Calculated properties

Ca3LaMnBi5 [Amm2] by r2SCAN -> site magnetic moment (max.) 4.27 μB, magnetic polarization J 0.00 T, Fermi-level spin polarization magnitude 2 %, magnetic energy difference ΔE = E_other − EFM (lowest-energy other order) -166 meV per magnetic atom
CoNi2Ge2 [Pmma] by r2SCAN -> site magnetic moment (max.) 1.49 μB, magnetic polarization J 0.00 T, Fermi-level spin polarization magnitude 0.00 %, magnetic energy difference ΔE = E_other − EFM (lowest-energy other order) -65 meV per magnetic atom
CuTiO2(SeO3) [P21/c] by r2SCAN+rVV10 -> site magnetic moment (max.) 0.64 μB, magnetic polarization J 0.00 T, magnetic energy difference ΔE = E_other − EFM (lowest-energy other order) -15.6 meV per magnetic atom
ScHgAl [P6_3/mmc] by r2SCAN (remark: the magnetic order is undecided) -> site magnetic moment (max.) 0.17 μB, magnetic polarization J 0.00 T, Fermi-level spin polarization magnitude 0.00 %, magnetic energy difference ΔE = E_other − EFM (lowest-energy other order) -1.3 meV per magnetic atom
Zr2WMn2Fe [Cmcm] by r2SCAN -> site magnetic moment (max.) 2.97 μB, magnetic polarization J 0.00 T, Fermi-level spin polarization magnitude 0.00 %, magnetic energy difference ΔE = E_other − EFM (lowest-energy other order) -25 meV per magnetic atom
Mn4BiAs2 [P6_3/mmc] by r2SCAN -> site magnetic moment (max.) 4.16 μB, magnetic polarization J 0.00 T, Fermi-level spin polarization magnitude 0.00 %, magnetic energy difference ΔE = E_other − EFM (lowest-energy other order) -227 meV per magnetic atom
LuFeCo [Imma] by r2SCAN -> site magnetic moment (max.) 2.66 μB, magnetic polarization J 0.82 T, Fermi-level spin polarization magnitude 34 %, magnetic energy difference ΔE = E_other − EFM (lowest-energy other order) 136 meV per magnetic atom
CoAlCrBSe6 [P-3] by r2SCAN+rVV10 (remark: the magnetic order is undecided) -> site magnetic moment (max.) 2.97 μB, magnetic polarization J 0.17 T, Fermi-level spin polarization magnitude 17 %, magnetic energy difference ΔE = E_other − EFM (lowest-energy other order) 0.0 meV per magnetic atom